Task: estimate the MS2 result for zircon-type YbAsO4 (+1.5% uniaxial strain along [001]).
Answer: average electron effective mass 0.41 m_0